Simulation summary

Formula; Symmetry; Case; Method; Remark; Result
hydroxylated α-cristobalite SiO₂(101) with 4.9 single silanols per nm²; -; "reaction O-SiH2(NHtBu)* + H → O-SiH2* + tBuNH2 (ligand's removal by a hydrogen atom; following O-H* + SiH2(NHtBu)2 → O-SiH2(NHtBu)* + tBuNH2; the grafted Si is bonded to one O of the surface), 1.63 nm² surface cell"; rev-vdW-DF2//r2SCAN+rVV10; "not checked against measurements; the saddle covers only part of the step"; "barrier height referenced to the adsorbed state 0.23 eV; apparent activation energy (TS relative to the separated reactants) 0.16 eV; reverse reaction barrier relative to the adsorbed product state 0.12 eV; overall energy barrier including desorption (largest rise from any state to a later one) 0.43 eV"
P substituting for Si at the coincidence interface of Si-terminated CoSi2(111) with Ti(0001); -; one solute atom per 0.86 nm², matched at 7:12 surface cells, rotated by 10.9°, Ti strained by -2.2% and -2.2%; DFT (r2SCAN); "this method missed its lab check; an idealized interface, with no sites tried inside the Ti; the partner has distorted; the fracture surfaces are metastable; the host has moments that may be an artifact; the interface was relaxed in a higher electronic state; the conductor would break within itself first"; "Rice-Wang strengthening energy per solute atom (positive = strengthening, negative = embrittling), solute remaining on the CoSi₂ surface -0.16 eV; change in work of separation per unit area, solute on the CoSi₂ fracture surface -0.03 J/m2"
beta-Ga₂O₃; C2/m; interstitial carbon diffusion, path: the lowest for long-range travel along one line, charge +4; DFT (PBEsol); "a rival form or path lies close; not checked against measurements"; "activation volume for migration (positive when the barrier increases with pressure) -0.3 Å3; biaxial strain sensitivity of the activation energy for migration, (001) plane, tension positive -2 meV/%; strain derivative of the migration barrier for uniaxial stress along [100] (tensile strain positive) 6 meV/%"
B2 PdAl; Pm-3m; -; r2SCAN + Boltzmann transport; this method missed its lab check; "phonon contribution to the electrical resistivity at 295 K 7.24 μΩ cm; phonon contribution to the electrical resistivity at 373 K 9.29 μΩ cm; phonon contribution to the electrical resistivity at 673 K 17.0 μΩ cm"
MoO₂F₂ (g) + 3 H₂ (g) = Mo (s) + 2 H₂O (g) + 2 HF (g); -; -; CCSD(T) with measured sublimation enthalpies; -; ΔH_rxn(298 K) -0.88 eV
perovskite SrTiO3 with 3 Sn for Ti in 8 formula units; -; one quasi-random cell, stress-free, space group P1, pseudocubic axes a ≤ b ≤ c; DFT (LDA); "not checked against measurements; functionals disagree on how polar it is; the cell is polar, so this may be a frozen ferroelectric's response; omits the quantum motion that keeps real SrTiO3 non-polar; includes local shifts around the defects"; ionic polarization P_ion (nominal charges) 3.8 μC/cm2
P2/Ru(0001); -; -; r2SCAN+rVV10//rev-vdW-DF2; "the same calculation in rev-vdW-DF2 missed its lab check; a pose with a barely broken bond is lower; some starts fell apart, so it may be short-lived"; energy of formation from PH₃(g) and H₂(g) -3.79 eV
amorphous multicomponent oxide with In, Ga and Zn cations in a mole ratio of 1:1:2; -; "Zn atom (neighbours O at 2.00, 2.07, 2.09 and 2.15 Å; H at 1.66 Å; nearest metal Zn at 2.85 Å; 1.66 Å from the defect) at interstitial H (charge -1; as H on metal; nearest metals Zn at 1.7 Å, Zn at 1.7 Å, Ga at 2.5 Å, Zn at 3.0 Å and Ga at 3.2 Å)"; DFT (r2SCAN); "such values missed their lab check; a learned potential made the glass; usually not the lowest form at this charge"; "QCC C_Q for Zn-67 25.6 MHz; quadrupolar asymmetry parameter η_Q 0.35"
the gas-phase reaction Ge(dmap)2 + H2O → Ge(OH)(dmap) + Hdmap; -; dmap: 1-dimethylamino-2-propoxo; transition-state theory on CCSD(T)//PBE0-D3(BJ); "not checked against measurements; the barrier from the reactants' complex may be much higher"; "log10 of the rate per molecule in s⁻¹ at a co-reactant partial pressure of 100 Pa and 200 °C -4.9; log10 of the rate per molecule in s⁻¹ at a co-reactant partial pressure of 100 Pa and 300 °C -3.7; log10 of the rate per molecule in s⁻¹ at a co-reactant partial pressure of 100 Pa and 400 °C -2.8"
surface reaction IrH(ads) → Ir(ads) + H(ads) on Ir(111); -; -; rev-vdW-DF2; this method missed its lab check; activation barrier relative to the adsorbed reactant 0.40 eV
clean Cu(111); -; "reaction [C5HF6O2]* + HfCl4 → Cl* + [C5HF6O2]HfCl3* at a full inhibitor layer of hexafluoroacetylacetone (enol) (bound by Hhfac → C5HO2F6* + ½ H2; 2.7 per nm²), 10 Pa gas pressure, 1.48 nm² cell"; transition-state theory on rev-vdW-DF2//r2SCAN+rVV10; "not checked against measurements; a higher saddle may lie on the way; a product has no bond to the surface, and might desorb; from a constrained structure, not a true saddle; the top may be a constrained point on the way into the layer; with estimated vibrations"; "log10 of net reaction events per site per second at 150 °C, disregarding competing reactions -4.6; log10 of net reaction events per site per second at 250 °C, disregarding competing reactions -3.6; log10 of net reaction events per site per second at 350 °C, disregarding competing reactions -2.8"
clean Rh(111); -; "C atom (bonded to 3 H and B, and to Rh of the surface; one of 3 alike) of intact adsorbed BMe3, adsorbate coverage of 1.01 per nm²"; r2SCAN+rVV10; -; "C-H bond length (min) 1.09 Å; maximum C–H bond length 1.16 Å; length of the C–B bond 1.61 Å; C(adsorbate)-Rh(surface) bond distance 2.36 Å; z − z(top heavy atom of the adsorbate-free surface) 2.4 Å"
wurtzite-structure AlN with 8.33% of its cation sites occupied by Sb; -; σ = 0, monodomain, single SQS configuration, Al₄₄Sb₄N₄₈; hybrid DFT (HSE06); not checked against measurements; "e33 0.84 C m⁻²; e31 -0.54 C m⁻²; e15 -0.08 C m⁻²; substrate-clamped piezoelectric coefficient (e31,f) -0.78 C m⁻²"
the reaction CH3N(CH2)CH2CN(CH)CH3* → CH3N(CH)CH2CN(CH)CH3* + H* on Al/Co-terminated CoAl(110); -; -; r2SCAN+rVV10//rev-vdW-DF2; "not checked against measurements; the slab's lower magnetic state isn't used"; energy change of the surface reaction, each species adsorbed on its own -0.12 eV
reaction ZrI4* → ZrI3* + I* on Si-terminated ZrSi2(021) (axes c < a < b); -; -; rev-vdW-DF2; -; "stretched Zr-I bond length in the TS geometry (bond breaking) 3.40 Å; ν‡ (magnitude of the imaginary frequency, fixed slab) 10 cm^-1; q_ads(TS), net Bader charge -0.38 e; zero-point vibrational energy correction to the forward reaction barrier 0.00 eV"
bare, distorted (100) surface of cubic TaN; -; "surface Ta atom (bonded to 5 N, and to C of the adsorbate; 0.7 Å below the adsorbate-free surface's top heavy atom) beside intact adsorbed SiMe3(NHSiMe3), adsorbate coverage of 0.65 per nm²"; r2SCAN ΔSCF on r2SCAN+rVV10 geometries; "its lab check passed, but had no case like this; the thin slab distorts; the surface is metastable, as it has a lower form; the slab is probably too thin, so it may be 0.4 eV off; at best metastable, as a reacted form is lower"; "Ta 4f7/2 BE shift from the substrate signal -0.12 eV; Ta 4f7/2 initial-state shift vs. the substrate line -0.23 eV; relaxation contribution to the Ta 4f7/2 chemical shift with respect to the substrate peak 0.11 eV"
Ge(100)-2×1 with the dangling bond of every dimer atom saturated by one H; -; etch step (*Ge)2(*GeH)GeH + H2O(g) + H2O(g) → (*Ge)(*GeH)GeH(OH) + *GeH + H2O(g) (H2O breaking the Ge-Ge back bond, with a second H2O as the proton's relay), 1.28 nm² surface cell; r2SCAN+rVV10; this method missed its lab check on barriers; "E_act (adsorbed reactants → TS) 1.90 eV; E(TS) − E(separated reactants) 1.22 eV; activation energy of the reverse reaction starting from the adsorbed products 0.94 eV; overall energy barrier (largest increase from any state to a subsequent one, including desorption) 1.90 eV"
4H-SiC; -; point defect v_C, 4H polytype, charge +1, spin 1/2, on the quasi-cubic site of C, about Cs symmetry, nucleus: C with 4 Si at 1.86 to 1.89 Å, 3.74 Å from the atom with the most spin, mean of 2 alike; hybrid DFT (HSE06); -; "¹³C Fermi contact term a 13.5 MHz; dipolar part of the ¹³C hyperfine interaction, (A∥ − A_iso)/2 2.47 MHz; Voronoi spin population of the atom 0.025 electrons; s-orbital spin population in the atom's PAW sphere 0.002 electrons; spin-up minus spin-down p occupation in the atom's PAW sphere 0.011 electrons"
bare InAs(110); -; -; r2SCAN+rVV10; a thin slab's edges, which may be those of its other face; "absolute VBM position (vacuum level = 0) -5.11 eV; energy of the bottom of the conduction band, with the vacuum level as zero -4.15 eV"
Si; Fd3̄m; decohesion between adjacent (210) planes, cut across the 0.61 Å interlayer gap; DFT (r2SCAN); -; "tensile stress across the cleavage plane when rigidly opened by 1.4 Å 20.2 GPa; tensile stress across the cleavage plane when rigidly opened by 1.9 Å 8.06 GPa; tensile stress across the cleavage plane when rigidly opened by 2.6 Å 2.59 GPa; tensile stress across the cleavage plane when rigidly opened by 3.6 Å 0.44 GPa"
gas-phase dissociation TiF(NMe2)⁺ → Ti(NMe2)⁺ + F; -; -; ωB97M-V//ωB97X-D3(BJ); not checked against measurements; E_diss at 0 K 5.82 eV
amorphous multicomponent oxide with In, Ga and Zn cations in a mole ratio of 3:1:2; -; "Zn atom (bonded to 4 O; 3.96 Å from the defect) at interstitial H (charge -1; as H on metal; nearest metals In at 1.8 Å, Ga at 2.2 Å, Zn at 2.3 Å, In at 3.1 Å and In at 3.3 Å)"; DFT (r2SCAN); "not checked against measurements; a learned potential made the glass; usually not the lowest form at this charge; without the cell's charged background, about 0.2 eV higher per unit of positive charge; with the core hole its sign may differ"; "initial-state ΔBE(Zn 1s) vs. the Zn mean in the defect-free film -0.06 eV; defect-induced initial-state shift in the Zn 1s binding energy of the same atom -0.14 eV"
AlAs; F-43m; Lomer edge dislocation, Burgers vector 1/2⟨110⟩, line along ⟨110⟩, glide plane (001), core structure: 5/7 ring, dipole array with cores 20 Å apart; DFT (r2SCAN); "not checked against measurements; the crystal between the cell's cores is strongly sheared"; "E_core (r_c = b, mean of Al and As cores) 0.341 eV/Å; mean line energy of the Al and As cores, including core and elastic contributions 1.139 eV/Å; prelogarithmic energy factor 0.517 eV/Å; volume change per unit dislocation length, Al/As core average 2.5 Å³/Å"
TaC; Fm-3m; Mn on C's site, rich limits set by the pure elements or spontaneous vacancies, ignoring other compounds; RPBE on r2SCAN geometries; not checked against measurements; "dissolution energy of Mn from bulk Mn (Ta-rich) 4.52 eV; dissolution energy of Mn from bulk Mn (C-rich) 4.93 eV"
the aqueous reaction HF + P(O)(OH)2(OP(O)(OH)2) → P(O)F(OH)2 + H3PO4; -; undissociated molecules at 1 mol/L in pure water, no explicit solvent; r2SCAN-D4/SMD//B3LYP-D4; "checked against only a few measurements; the continuum hydrates HF too weakly"; Gibbs free energy change for the reaction at 25 °C -38.3 kJ/mol
surface reaction SiClCH₂CHCH₂* → SiCH₂CHCH₂* + Cl* on the Si-terminated PtSi(011) surface (axes b < a < c); -; -; rev-vdW-DF2; not checked against measurements; energy change of the surface reaction, each species adsorbed on its own -0.20 eV
aqueous cleavage of the Si-N bond of Si(OH)3-N(SiH3)2 (a cluster model of silicon nitride) by NH2OH (by its O); -; explicit solvation by 3 further H2O, 1 mol dm⁻³ etchant, by an associative mechanism; LC-ωPBE-D3(BJ)/SMD//B3LYP-D4; "this method missed its lab check; the change with temperature is unreliable; ωB97M-V's Si-N barriers are far below those from measured etch rates"; common logarithm of the transition-state theory (TST) rate per bond per second in 1 molar etchant at 80 °C -0.6
gaseous Ti(C8H13O3)2(OiPr)2 (C8H13O3 has SMILES CC([O-])=CC(=O)OC(C)(C)C); -; from the crystal with space group C2/c, 2 formula units per primitive cell, hypothetical packing copied from the Zr analogue, an ordered model of a disordered crystal; rev-vdW-DF2; -; "net dipole moment 3.87 D; Ti-O bond length (avg.) 1.979 Å"
HfO₂ (polar orthorhombic Pca2₁) doped with Al on 6.25% of the cation sublattice and charge-balanced by vacancies on 1.56% of O sites; -; stress-free boundary conditions, one quasirandom Hf₃₀Al₂O₆₃ simulation cell, whole-cell polarization switching that swaps polar and spacer layers; DFT (PBEsol); not checked against measurements; "energy of the switched state relative to the initial state, with the dopant sites unchanged 22.9 meV per formula unit; P_sp (half the switching charge along c) 45.7 μC/cm2"
gaseous SiMe3(NiPr2)⁺; -; doublet, cation of: (diisopropylamino)trimethylsilane; ωB97X-D3(BJ); -; E_ZPE 8.416 eV
SiCl(CH₃)₃ + N₂H₄ → SiCl(CH₃)₂(NHNH₂) + CH₄ (gas-phase protonolysis); -; -; PBE0-D3(BJ)//ωB97X-D3(BJ); -; enthalpy of reaction at 298 K -62.1 kJ/mol
surface-bound Hf(N(CH₃)₂) on HfN (100), Hf/N-terminated; -; -; rev-vdW-DF2; the program warned about an electronic state; "net Bader charge of the adsorbate -0.04 e; change in work function due to adsorption of one adsorbate per 1.03 nm² -0.12 eV; highest unscaled harmonic adsorbate frequency ω_max 2987 cm^-1"